{"compound": "pyrite-type PbO2", "space_group": "Pa-3, no. 205", "system": "Mg on the Pb site, x_Mg = 25%", "method": "r2SCAN meta-GGA", "total magnetization of the cell [Bohr magnetons]": 2, "largest single-site spin moment (m_max) [Bohr magnetons]": 0.340}
{"compound": "InGaAl3P5", "space_group": "Imm2", "method": "DFT-LDA", "remark": "doubtful: it includes the strain energy of another functional's geometry", "formation enthalpy [eV/atom]": -0.50}